DFT results

When Al on the Ga site in Ga1 Pt4 Sc5 [P4/mmm] (1 in 4) is calculated with PET-MAD-S 1.6 (machine-learned potential), the energy of substitution is 0.16 eV.
When a neutral vacant Al site in Al1 Nb1 O4 [P2/c] (48-atom cell) is calculated with r²SCANh, the computed maximum gap around the Fermi energy is 3.121 eV, the computed HOMO-LUMO energy gap ΔE_HL is 0.143 eV, the total spin moment m_s of the cell is 3 Bohr magnetons and the maximum local spin moment is 0.692 Bohr magnetons.
When the (100) facet of Al1 Ir1 Mo1 [Imma] (13.7 Å film) is calculated with PET-OMat-S (machine-learned potential), the γ_surf is 1.82 J/m2.
We ran HSE06 hybrid DFT on the (110) surface of Tl2ReCl2Br4 [C2/m] (5.7 Å film) (remark: not the ground state) and found that its maximum local spin moment is 2.107 Bohr magnetons.
We ran HSE12s on Te on the Br site in a sheet of Br1 Lu1 O1 (12.5% Te) (remark: doubtful) and found that its total spin moment m_s of the cell is 1 Bohr magnetons and its maximum local spin moment is 0.602 Bohr magnetons.
We ran DFT (PBEsol) on Pb substituting for In (site 3 of 3) in Au2In3Sb [P-4m2] (8.33% Pb) and found that its density of electronic states g(E) within roughly 0.4 eV on either side of the Fermi level is 0.369 states/eV per atom.
We ran vdW-DF-C09 on Se1 V1 [Pnma] and found that its computed energy gap is 0.00 eV.
We ran DFT (PBEsol) on Ga substituting for Al in Co3Al2Si [P4/mmm] (1 in 8) and found that its density of electronic states g(E) within roughly 0.4 eV on either side of the Fermi level is 0.515 states/eV per atom, its electron spin polarization in an energy window around E_F is 12.36 %, its total spin moment m_s of the cell is 4.735 Bohr magnetons and its maximum local spin moment is 0.505 Bohr magnetons.
When Nb2Fe3Si [P63/mmc] is calculated with DFT (PBEsol) (remark: doubtful), the density of electronic states g(E) within roughly 0.4 eV on either side of the Fermi level is 1.018 states/eV per atom and the maximum local spin moment is 1.473 Bohr magnetons.
We ran r2SCAN meta-GGA on Li on the Mg site in Mg1 P2 [P43212] (1 in 16) and found that its computed maximum gap around the Fermi energy is 1.507 eV and its computed HOMO-LUMO energy gap ΔE_HL is 0.000 eV.
We ran HSE06 hybrid DFT on the (110) facet of Ca1 Hg1 P2 Sr1 [Cmc21] (12.3 Å film) and found that its computed energy gap is 1.32 eV.
When Br substituting for N (site 2 of 2) in Mg3N2 [Ia-3] (1 in 16) is calculated with r2SCAN meta-GGA (remark: doubtful: the moment doesn't fit the electron count, so bands are partly filled on this k-mesh), the computed maximum gap around the Fermi energy is 1.438 eV and the computed HOMO-LUMO energy gap ΔE_HL is 0.000 eV. In experiments on undoped Mg3N2 (anti-bixbyite, Ia-3), the band gap is 2.8 eV.